DFT results

(101) surface of α-cristobalite SiO2 with a single-silanol density of 4.9 nm⁻², etch step (*O)SiF3 + FNO(g) → *ONO + SiF4(g) (FNO breaking the last Si-O back bond; once the site has reacted with 2 HF), lateral cell size: 1.63 nm² | r2SCAN+rVV10 | energy of the highest occupied state of the initial slab, referenced to vacuum -8.26 eV | lowest unoccupied level of the slab relative to the vacuum level before reaction -1.62 eV | slab HOMO energy vs. vacuum after reaction, with any gas-phase product removed -8.03 eV | vacuum-referenced energy of the slab's lowest unoccupied state after reaction and desorption of any volatile product -4.47 eV